## a-HfO2 (6.7 F/nm²), surface F atom (bonded to Hf; 1.7 Å below the adsorbate-free surface's top heavy atom) beside intact adsorbed CO2, adsorbate coverage of 0.84 per nm²
HSE06 ΔSCF on r2SCAN+rVV10 geometries results
remark: its lab check passed, but had no case like this; one small patch, and a learned potential made the glass; the surface is metastable, as it has a lower form; a bond of the surface opens
EB(F 1s) (adsorbate-free surface E_vac = 0, calibrated to one experimental line): 690.46 eV

## reactant complex of the gas-phase ligand exchange NbCp(CO)4 + AlCl3 → NbCl(CO)4 + AlCpCl2, S = 0
PW6B95-D3(BJ)//ωB97X-D3(BJ) results
remark: not checked against measurements
H_rel (298 K, separated reactants as zero): -73.5 kJ/mol

## short-circuited metal-ferroelectric-metal capacitor with (001)-oriented Pca21 Hf0.5Zr0.5O2 and RuAl(110) electrodes, 8 cation planes thick, ordered alloy, CsCl-type RuAl strained to fit the film, abrupt single-domain model, polarization counted from cubic fluorite, with 1 O added for each outermost cation at its top interface, polarized away from the top interface
LDA on r2SCAN+rVV10 geometries results
remark: the same calculation in HSE06 missed its lab check; an electrode reconstructed
electron injection barrier at the electrode from which the polarization points away: 1.38 eV
electron SBH at the interface on the head side of the polarization vector: 1.44 eV
φBp at the interface where P points from the electrode into the film: 2.62 eV
hole injection barrier at the electrode to which the polarization points: 2.56 eV

## AlN (aluminum nitride), Y-O pair (YAl–ON), charge 0, spin 1/2, about C1 symmetry, nucleus: Al with 4 N at 1.86 to 1.90 Å, 3.09 Å from the atom with the most spin
PBEsol on HSE06 geometries results
remark: this charge is never the stable one
atomic spin population (Voronoi partitioning): 0.015 electrons

## bare TiC(100), ordered monolayer of the thiol C4H10S (R-SH → RS* + ½ H2, R = butyl), 3.57 molecules per nm², 1 per cell
optB88-vdW on rev-vdW-DF2 geometries results
remark: this kind of calculation missed its lab check; such changes were mostly too negative; noisy by about 0.05 eV
work function shift ΔΦ on coating: -1.72 eV

## In-Ga-Zn oxide (amorphous, 3:2:1 metal atomic ratio), O atom (bonded to 2 In and 1 Ga; 3.65 Å from the defect) at an O vacancy holding one H (charge -1; as H on metal; the missing O was bonded to 1 In, 1 Ga and 2 Zn; nearest metals Ga at 1.8 Å, Zn at 1.8 Å, In at 2.4 Å, Zn at 2.4 Å and Ga at 2.6 Å)
HSE06 on r2SCAN geometries results
remark: such values missed their lab check; a learned potential made the glass; it may ionize in a larger cell; metals trap two of the electrons, and in HSE06 such forms are almost never as stable as charge +1
¹⁷O quadrupolar coupling constant C_Q: 3.62 MHz

## α-cristobalite SiO2(101) with 4.9 single silanols per nm², reaction Al-O-H* + SiH(NMe2)3 → Al-O-SiH(NMe2)2* + HNMe2 (next cycle's ligand exchange; following O-H* + AlMe3 → O-AlMe2* + CH4 and then O-AlMe2* + H2O → O-AlMe(OH)* + CH4 and then O-AlMe(OH)* + H2O → O-Al(OH)2* + CH4; the grafted Al is bonded to one O and one OH of the surface), 1.63 nm² cell
RPBE//r2SCAN+rVV10 results
remark: not checked against measurements; the starting surface has a lower form
reactant adsorption energy (negative if bound): 0.15 eV
energy of reaction ΔEr (reactants and products both separated): -0.55 eV
net energy change from isolated reactants to isolated products at the most favorable site examined: -0.70 eV
ΔE_rxn from separated reactants to products still adsorbed on the surface: -0.13 eV
desorption energy of the gas-phase product: -0.42 eV

## HCOOH* dissociation to HCO* + OH* on Ru(0001) with 1.9 chd/nm² preadsorbed, 1.59 nm² cell, chd: 1,3-cyclohexadiene
r2SCAN+rVV10//rev-vdW-DF2 results
remark: the same calculation in rev-vdW-DF2 missed its lab check on clean surfaces' barriers; an adsorbed state may be short-lived
reverse reaction barrier with respect to separately adsorbed products: 0.96 eV